Within HSE06 on r²SCAN geometries, a Ga atom (bonded to 4 O; 3.91 Å from the defect) at an O vacancy (charge +2; the missing O was bonded to 1 In, 1 Ga and 1 Zn; nearest metals Ga at 1.9 Å, In at 2.1 Å, Zn at 2.3 Å, Zn at 3.2 Å and Zn at 3.3 Å) in non-crystalline In–Ga–Zn oxide with [In]:[Ga]:[Zn] = 1:1:4 (remark: such values missed their lab check; a learned potential made the glass; includes a lasting rearrangement of the glass) is found to have a quadrupole coupling C_Q of ⁷¹Ga of -10.4 MHz.

In experiments on WB (I41/amd), the formation enthalpy is -63 kJ/mol (α, tetragonal Bg α-MoB-type, 298 K). α-WB was studied in optB88-vdW//rev-vdW-DF2 (remark: not checked against measurements), where its formation energy equals -0.31 eV per atom.

An N atom (bonded to H, 2 C and Hf) of intact adsorbed Hf(NMe2)4 on H-covered Ru(0001) (θ = 1 ML, fcc sites) (areal coverage of 0.99 per square nanometer) was studied in RPBE ΔSCF on r²SCAN+rVV10 geometries (remark: its lab check passed, but had no case like this; partly dissociated, with a bond stretched by over 18%; a bond of the surface opens), where its core-level N 1s binding energy (from the Fermi level, calibrated to one measured line) equals 399.28 eV.

Within ωB97M-V//PBE0-D3(BJ), the gas-phase reaction SnMe3(NHiPr) → SnMe3(NH2) + propene (remark: not checked against measurements) is found to have an activation enthalpy at 298 K (one step) of 264.7 kJ/mol, a Gibbs energy of activation at 298 K and 1 bar (one step) of 266 kJ/mol, a Gibbs energy of activation at 500 K and 1 bar (one step) of 266 kJ/mol and a Gibbs energy of activation at 700 K and 1 bar (one step) of 267 kJ/mol.

Within B2GP-PLYP-D3(BJ)//ωB97X-D3(BJ), the gas-phase dissociation RhMe(CO)4 → Rh(CO)4 + CH3 (remark: not checked against measurements) is found to have a bond dissociation energy at 0 K of 2.09 eV.

the gas-phase reaction Re(CF3)(CO)5 → Re(CF3)(CO)4 + CO was studied in ωB97M(2)//PBE0-D3(BJ) (remark: not checked against measurements), where its bond dissociation enthalpy at 298 K equals 176.1 kJ/mol.

Within DD-PBE0 on HSE06 geometries, a substitutional iron impurity at the hafnium site (FeHf) in monoclinic HfO2 in #14 (charge +1, spin 5/2, about C1 symmetry, nucleus: Fe with 6 O at 1.80 to 2.21 Å, part of the defect and with the most spin) is found to have a net spin on the atom (in its Voronoi cell) of 3.646 electrons.

A substitutional zinc impurity at the silicon site (ZnSi) in 4H-SiC (4H polytype, charge +1, spin 3/2, on the hexagonal site of Si, about C3v symmetry, nucleus: C with 4 Si at 1.88 to 1.89 Å, 2.95 Å from the atom with the most spin, mean of 6 alike) was studied in PBEsol on HSE06 geometries, where its isotropic ¹³C hyperfine coupling a equals 2.11 MHz, its axial ¹³C hyperfine coupling b (A∥ = a + 2b) equals 1.92 MHz and its net spin on the atom (in its Voronoi cell) equals 0.062 electrons.